ZrScB$_{4}$ [P6/mmm] by hybrid DFT (HSE06) -> density of states within about 0.2 eV of the Fermi level 0.197 states/eV per atom
Ag$_{2}$Al$_{2}$S$_{3}$Te [C2] by SCAN (remark: doubtful: it includes the strain energy of another functional's geometry) -> energy of formation -0.77 eV per atom
HfPtTe$_{4}$ [P2/m], at the lattice parameters of TiPtTe$_{4}$ by SCAN -> density of states within about 0.2 eV of the Fermi level 0.351 states/eV per atom
MnPtNiAl [F-43m], at 4 GPa by DFT-PBEsol -> density of states within about 0.2 eV of the Fermi level 0.595 states/eV per atom, mean Fermi velocity 4.794 10⁵ m/s, spin polarisation near the Fermi level -29.52 %, largest spin moment on one atom 3.468 μB
AcRuCoO$_{6}$ [P312], ε$_{biax}$ = -2% in the (10$\bar{1}$0) plane by DFT (r2SCAN) -> density of states within about 0.2 eV of the Fermi level 0.371 states/eV per atom, spin polarisation near the Fermi level 99.99 %, largest spin moment on one atom 1.642 μB, energy relative to the unstrained cell 7.090 meV/atom, mean in-plane stress, positive in tension -4.163 GPa
Ge2Sn4Se5Te [P3m1] by DFT-PBEsol -> energy of formation -0.34 eV per atom
CoNi5Al [I4mm] by DFT (LDA) (remark: doubtful: it includes the strain energy of another functional's geometry) -> energy of formation -0.13 eV per atom
C54 RuAl$_{2}$, +1.2% [010] uniaxial strain by PET-OMat-S+D3(BJ) (machine-learned potential) -> energy relative to the unstrained cell 1.651 meV/atom, uniaxial stress, positive in tension 3.218 GPa
Sr$_{3}$Sc$_{2}$Cu$_{2}$O$_{5}$Se$_{2}$ [I4/mmm] by DFT (r2SCAN) -> lattice constant a 4.111 Å, lattice constant c 26.68 Å, density 5.288 g/cm³, mean distance to the nearest neighbour 2.306 Å
PbSi$_{6}$C$_{3}$Ge$_{4}$ [R3m] by SCAN -> density of states within about 0.4 eV of the Fermi level 0.092 states/eV per atom
IrNiCu$_{2}$ [C2/m], ε$_{biax}$ = +2% in the (100) plane by SCAN+rVV10 -> density of states within about 0.2 eV of the Fermi level 0.977 states/eV per atom, mean Fermi velocity 2.807 10⁵ m/s
hexagonal Al$_{4}$SiC$_{4}$, at 1.5 GPa by GLLB-SC -> hole mass (harmonic mean over directions) 1.093 m_e